Calculated properties

Task: estimate the HSE06-D3(BJ)//r2SCAN+rVV10 with a ωB97M-V cluster correction result for the etch step (*O)SiF3 + HCl(g) + NH3(g) → *OH + NH3(g) + SiClF3(g) (HCl breaking the last Si-O back bond, with NH3 as the proton's relay; once the site has reacted with 2 HF) on low-cristobalite SiO₂(101) carrying 4.9 single silanol (≡Si–OH) sites per nm² (A_cell = 1.63 nm²) (remark: not checked against measurements).
Answer: ΣE(isolated products) − ΣE(isolated reactants) 0.61 eV and energy change on forming the adsorbed products from the separated reactants -0.49 eV

Task: estimate the RPBE//r2SCAN+rVV10 result for the reaction S(g) → S(surface) on molybdenum (211) surface, bare before adsorption, with 12.4 × 10¹⁴ S atoms/cm² adsorbed (0.97 nm² slab cell) (remark: r2SCAN+rVV10 missed its lab check; a rebuilt layer, which a real surface needn't reach; r2SCAN+rVV10's magnetism here may be an artefact).
Answer: average reaction energy from zero to this coverage -4.61 eV

Q: What does DD-r2SCAN give for the P vacancy in zinc-blende gallium(III) phosphide (overall spin moment 0 μB when the defect charge is +1, 1 μB when it is 0) (remark: one charge is never the lowest (negative U); such barriers missed their lab check, and real ones can be far lower)?
A: The Marcus barrier for electron capture in charge state +1 is 0.27 eV and the Marcus-theory energy barrier to hole capture, initial charge 0 is 0.49 eV.

Q: What does r2SCAN+rVV10//rev-vdW-DF2 give for the surface reaction Si₃H₈* → SiH₃SiHSiH₃* + H* on silicon-terminated tetragonal WSi₂(112) precovered with 4.8 CH₃/nm² (slab cell with a surface area of 1.24 nm²) (remark: the same calculation in rev-vdW-DF2 missed its lab check on clean surfaces' barriers; the barrier may be too high, as the path starts above the reactants' lowest state; the surface itself rearranges; the layer rearranges into a higher form than its reference, and a lower one may exist)?
A: The energy barrier for the surface reaction from the adsorbed initial state is 1.40 eV, the apparent activation barrier, referenced to the gas-phase reactant is 1.01 eV and the ΔΔE_TS (covered − clean, each vs. gas phase) is 1.21 eV.

Task: estimate the HSE06 ΔSCF result for an O atom (bonded to 2 Zn at 1.97 to 2.09 Å and 1 In at 2.18 Å; 3.8 Å from the defect's centre; 6.9 Å into the amorphous InGaZn4O7 from the interface) at N on O's site with added H (charge 0; 6.8 Å into the amorphous InGaZn4O7 from the interface) in a stack of amorphous InGaZn₄O₇ with an amorphous Al₂O₃ overlayer (remark: atoms' shifts narrowly missed their lab check; one small model of the interface; includes a wider rearrangement of the stack).
Answer: ΔBE(O 1s) vs. the interior mean of defect-free amorphous InGaZn₄O₇ -0.70 eV

Q: What does PBEsol on HSE06 geometries give for a substitutional Au impurity paired with a substitutional Ga impurity in diamond cubic silicon (charge -1, spin 1/2, about Cs symmetry, nucleus: Si with 3 Si at 2.34 to 2.37 Å and 1 Ga at 2.39 Å, 4.49 Å from the atom with the most spin, mean of 2 alike)?
A: The local spin population from Voronoi analysis is 0.021 electrons.

Q: What does rev-vdW-DF2 give for an ordered monolayer of the thiol C10H5F17S (R-SH → RS* + ½ H2, R = 1H,1H,2H,2H-perfluorodecyl) on Ta-terminated (0001) face of θ-TaN (packing density 2.69 molecules/nm², 1 per supercell) (remark: this kind of calculation missed its lab check; such changes were mostly too negative)?
A: The change in work function after coating (Δφ) is -0.76 eV.

Q: What does PBE0-D3(BJ)//ωB97X-D3(BJ) give for the reactant complex of the gas-phase abstraction Rh(MeCp)(chd) + CH3 → Rh(cyclo[C(CH2)CHCHCHCH])(chd) + CH4 (doublet; chd: 1,3-cyclohexadiene) (remark: not checked against measurements)?
A: The enthalpy relative to the separated reactants at 298 K is -3.1 kJ/mol.

Task: estimate the RPBE ΔSCF on r2SCAN+rVV10 geometries result for a Cl atom (bonded to Ti of the surface) of reacted TaCl5 (split into Cl4Ta (on Si and Ti) and Cl (on Ti)) on bare, unpassivated (001) surface of the C54 polymorph of TiSi₂ (coverage = 0.64/nm2) (remark: not checked against measurements; the thin slab distorts; the surface is metastable, as it has a lower form; other products may be lower).
Answer: ΔEB(Cl 2p3/2) + Φ(adsorbate-free surface), relative to the average over 5 Cl bonded to Ta in gaseous TaCl₅ -4.11 eV

Q: What does LAK on r2SCAN geometries give for an O atom (neighbours Ga at 1.96 Å (which has 4 O), In at 2.07 Å (5 O), In at 2.08 Å (5 O); 3.62 Å from the defect) at interstitial H (charge -1; as H on metal; nearest metals Ga at 1.7 Å, In at 2.3 Å, Ga at 2.9 Å, Ga at 3.2 Å and In at 3.3 Å) in a-InGaO (In:Ga = 3:1) (remark: such values missed their lab check; a learned potential made the glass; usually not the lowest form at this charge; the sign means little, as η is near 1)?
A: The ¹⁷O C_Q is -3.08 MHz and the quadrupole asymmetry parameter η is 0.90.

Task: estimate the r2SCAN ΔSCF result for a Ga atom (with a share of the trapped electrons; neighbours O at 1.87, 1.92 and 1.93 Å; nearest metal Ga at 2.52 Å; 1.55 Å from the defect) at an O vacancy (charge 0; the missing O was bonded to 2 Ga and 1 Zn; nearest metals Ga at 1.5 Å, Ga at 1.6 Å, Zn at 2.4 Å, Zn at 3.1 Å and Ga at 3.2 Å) in a-GaZnO (Ga:Zn = 2:1) (remark: not checked against measurements; a learned potential made the glass).
Answer: Ga 2p XPS binding energy shift vs. the mean over Ga atoms in the defect-free film -0.52 eV

Task: estimate the LDA result for tetragonal (P42/nmc) Hf0.25Zr0.75O2 with Ti on 6.25% of the cation sites (stress-free, one quasi-random Zr23Hf7Ti2O64 cell) (remark: not checked against measurements; the cell is held, and may deform if free).
Answer: one third of the trace of the optical dielectric tensor 5.59

Task: estimate the RPBE//rev-vdW-DF2 result for the AlH₃(N(CH₃)₃) adsorbate on the Al,Ir-terminated IrAl(110) slab bearing 2.9 preadsorbed CH₂CHCH₂ per nm² (slab cell with a surface area of 1.02 nm²) (remark: the same calculation in rev-vdW-DF2 missed its lab check on clean surfaces; a bond is so stretched that an adsorbate may be little more than its pieces; it may split as it lands).
Answer: ΔE_ads relative to the clean surface (positive = weaker adsorption) 1.24 eV

Task: estimate the HSE06 on r2SCAN geometries result for an O atom (bonded to 2 Ga and 1 Zn; 3.42 Å from the defect) at an O vacancy holding one H (charge +1; as H on metal; the missing O was bonded to 2 In, 1 Ga and 1 Zn; nearest metals Ga at 1.6 Å, Zn at 2.1 Å, In at 2.4 Å, In at 2.5 Å and Ga at 3.2 Å) in amorphous In-Ga-Zn-O (In:Ga:Zn = 4:1:1) (remark: such values missed their lab check; a learned potential made the glass).
Answer: ¹⁷O C_Q 5.44 MHz

Task: estimate the HSE06 result for an O vacancy in amorphous InGaZnO4 (cooled at 270 K/ps) (mean over 6 sites with 1 In + 1 Ga + 2 Zn around the O site) (remark: a learned potential made the glass; not checked against measurements; the RPA puts such levels lower in energy; some of its traps are shallow in r2SCAN, and may ionise in a larger cell).
Answer: transition level (+2/0) below Ec -0.16 eV

Task: estimate the RPBE on rescaled rev-vdW-DF2 geometries result for atomic B on the Ni-terminated δ-Ni2Si(100) surface (lattice setting b < a < c, 1.9 × 10¹⁴ B atoms/cm², preferred site) (remark: the same calculation in rev-vdW-DF2 missed its lab check on pure metals; the clean slab may be magnetic).
Answer: Ead of B with μ_B = E(BH₃) − (3/2) E(H₂) (gas-phase molecules, negative if exothermic) -0.22 eV